crystal	symmetry	case	functional	remark	result	experiment
InAlPSb	Pmmm, #47	-	PET-OMAD-S (machine-learned potential)	-	lowest optical phonon at the zone centre (negative if imaginary) -119.6 cm⁻¹	-
AlSeCl	Pmmn, #59	-	HSE06+D3	-	lattice constant a 3.470 Å; lattice constant b 5.142 Å; lattice constant c 7.406 Å; density 3.554 g/cm³; mean distance to the nearest neighbour 2.398 Å; shortest distance from Cl to its first shell of neighbours 2.358 Å	AlSeCl (monoclinic, P21/m): density = 2.43 g/cm³
RuPt3Al4	P4/mmm	-	PBEsol	-	density of states within about 0.2 eV of the Fermi level 0.271 states/eV per atom; shear modulus (Hill average) 77.91 GPa; Young's modulus (Hill average) 208.0 GPa; elastic constant C11 314.0 GPa; elastic constant C12 138.0 GPa; elastic constant C13 185.5 GPa	-
PuPd3C	Pm-3m, #221	-	LDA	without LO-TO splitting	top optical phonon 423 cm-1	-
K2ZrCl4Br2	I4/m, #87	-	PBEsol	-	elastic constant C33 21.80 GPa; elastic constant C44 6.28 GPa; Poisson's ratio (Hill average) 0.282; longitudinal speed of sound in a polycrystal 2.504 km/s; transverse speed of sound in a polycrystal 1.378 km/s; elastic Debye temperature 148.3 K	-
Ag2UF6	P-62m, #189	-	PBEsol	-	elastic Debye temperature 163.8 K	-
Pt2Pb3Se3Te2	R-3m, #166	-	PBEsol	-	density of states within about 0.2 eV of the Fermi level 0.502 states/eV per atom	-
NdAlSi2	P-3m1, #164	+0.8% (0001) biaxial strain	HISS	-	net moment 0.78 μB/atom	-
VCrPt6	P4/mmm, #123	-0.75% (001) biaxial strain	r2SCAN	-	strain normal to the (001) plane 0.763 %	-
CdSnBr6	R-3	-	mBEEF	-	hole mass (harmonic mean over directions) 0.974 m_e; median energy of the optical transitions 6.443 eV	-
Cu2Al9	P2_1/c, #14	[010], [100] shear strain component = +2.25%	AM05	-	density of states within about 0.4 eV of the Fermi level 0.341 states/eV per atom	-
C22H24S2	P-1, #2	at p = 2 GPa	r²SCAN+D3(BJ)	-	mean electron mass 4.34 m_e	-
SrCrO4	Pnma, #62	at the lattice parameters of BaCrO4	PBEsol	-	onset of strong absorption (10 per μm) 2.757 eV; reflectance at 589 nm 18.37 %; refractive index at 589 nm 2.500; extinction coefficient at 589 nm 0.000; refractive index at 193 nm 2.152; extinction coefficient at 193 nm 1.589	unstrained SrCrO4 (P21/c): refractive index = 2.01
Ga2Al4AsSb5	Pmm2	-	MACE-MPA-0 (machine-learned potential)	-	lowest optical phonon at the zone centre (negative if imaginary) 42.55 cm⁻¹	-
L12 Au3Cu	-	-	PBEsol	-	mean Fermi velocity 8.284 10⁵ m/s	-
Ti3Mo2Cu	P4/mmm	-	PBEsol	-	calculated band gap 0.00 eV	-
Ga2Al4N3As3	P3m1, #156	-	PET-OMat-S (machine-learned potential)	-	bulk modulus 89 GPa	-
Fe2Al9	P2_1/c, #14	-	SevenNet-0 (machine-learned potential)	-	volume 15.3 Å³/atom	-
HfZr2Pt4Bi4	Ama2	-	MACE-MPA-0+D3(BJ) (machine-learned potential)	-	shear modulus (Hill average) 38.18 GPa; Young's modulus (Hill average) 102.7 GPa; highest zone-centre vibration of the computed cell 190.8 cm⁻¹; energy relative to the I-42m order 8.269 meV/atom; Poisson's ratio (Hill average) 0.345; longitudinal speed of sound in a polycrystal 3.631 km/s	-
RbPbCl3	R-3c, #167	-	PBEsol	-	calculated smallest direct gap 2.339 eV	-
Fe2PdB2	P4/mbm, #127	-	HSE06	-	calculated band gap 0.00 eV	-
LaCuPb	P63mc	-1.5% biaxial strain in the (10-10) plane	HSE06	-	density of states within about 0.2 eV of the Fermi level 0.134 states/eV per atom; energy relative to the unstrained cell 4.176 meV/atom; mean in-plane stress, positive in tension -1.771 GPa	-
HgSnSeTe	P4/mmm	-	vdW-DF3-opt2	doubtful: it includes the strain energy of another functional's geometry	energy relative to the Amm2 structure -96.05 meV/atom	-
B2 UAs	-	-	WC	-	net moment 1.31 μB/atom	-